Simulation summary

With DFT (PBEsol), we obtain for intermetallic MnCuGa [P-6m2] an elastic constant C<sub>12</sub> of 111.5 GPa, an elastic constant C<sub>13</sub> of 50.32 GPa, an elastic constant C<sub>33</sub> of 270.2 GPa, an elastic constant C<sub>44</sub> of 56.54 GPa, a largest local magnetic moment (spin contribution) of 2.949 μB and a Poisson's ratio (Voigt–Reuss–Hill average) of 0.271.